First-principles data

| formula | space group | case | functional | shear modulus [GPa] | Young's modulus [GPa] | experiment |
|---|---|---|---|---|---|---|
| AgHgBr₃ | Cc, #9 | - | r²SCAN+rVV10 | 5 | 13 | - |
| KNa2Cd3P3 | P63/mcm | - | DFT (r2SCAN) | 19 | 48 | - |
| GeO₂ | P-3m1, #164 | - | r²SCAN+rVV10 | 51 | 126 | GeO2 (amorphous, vitreous): Young's modulus = 43.3 GPa (298 K); GeO2 (rutile structure, P42/mnm): shear modulus = 150.8 GPa (298 K, isotropic average) |
| LiCaRh2In2 | P21/m | - | DFT (r2SCAN) | 16 | 45 | - |
| LuCuBeP2 | P-3m1 | no spin | DFT (r2SCAN) | 63 | 158 | - |
| CaSi2 | I41/amd | - | DFT (PBE) | 36 | 91 | - |
| Na₂LiPd₃ | P6₃/mmc, #194 | - | DFT (r2SCAN) | 30 | 79 | - |
| SrIrZn₂ | R-3m, #166 | - | DFT (r2SCAN) | 23 | 62 | - |
| ThGeF₈ | Pm, #6 | - | r²SCAN+rVV10 | 22 | 55 | - |
| Ca₂NiSi₂ | C2/m, #12 | - | DFT (r2SCAN) | 23 | 60 | - |
| ZrRuB | P-62m, #189 | - | DFT (r2SCAN) | 151 | 373 | - |
| Ta₄VN₅ | P-6m2, #187 | - | DFT (r2SCAN) | 254 | 615 | - |